DFT results

copper hafnium arsenide Cu₂HfAs₂ (space group P3̄m1, no. 164) / SG4 / density of states N(E) averaged over approximately EF ± 0.2 eV 0.153 states/eV per atom
Y2SiSe (space group P4/mmm) / HISS+SOC / density of states N(E) averaged over approximately EF ± 0.2 eV 0.135 states/eV per atom
Ca-Zr-Ir compound CaZr₂Ir₂ (space group I4/mmm, no. 139), biaxially strained by +1.5% in the (001) plane / rev-vdW-DF2 / density of states N(E) averaged over approximately EF ± 0.2 eV 0.749 states/eV per atom / strain energy per atom 4.828 meV atom⁻¹ / avg. in-plane stress (+ = tension) 2.211 GPa
Sn₅C₄Ge (space group Cm, no. 8) / LDA / density of states N(E) averaged over approximately EF ± 0.2 eV 0.071 states/eV per atom
SrPdZn (space group P-6m2) / HSE06 / density of states N(E) averaged over approximately EF ± 0.2 eV 0.387 states/eV per atom / average Fermi velocity 7.476 10⁵ m/s / G_VRH 18.68 GPa / Hill-averaged Young's modulus 49.60 GPa / elastic modulus C11 86.52 GPa / elastic modulus C12 54.97 GPa
CaHf2Ir2 (space group I4/mmm) / PBEsol / density of states N(E) averaged over approximately EF ± 0.2 eV 0.640 states/eV per atom / G_VRH 35.63 GPa / Hill-averaged Young's modulus 98.07 GPa / elastic modulus C11 162.9 GPa / elastic modulus C12 119.9 GPa / elastic modulus C13 103.6 GPa
titanium niobium nitride TiNbN (space group P4/nmm, no. 129) / PBEsol / density of states N(E) averaged over approximately EF ± 0.2 eV 0.522 states/eV per atom / G_VRH 84.97 GPa / Hill-averaged Young's modulus 227.4 GPa / elastic modulus C11 357.5 GPa / elastic modulus C12 202.2 GPa / elastic modulus C13 153.1 GPa
Sc-Mn-Co compound ScMnCo₄ (space group F4̄3m, no. 216), fixed YMnCo₄ cell / OFR2 / density of states N(E) averaged over approximately EF ± 0.2 eV 1.046 states/eV per atom / spin polarization around the Fermi energy -76.10 % / maximum local spin moment 3.748 μB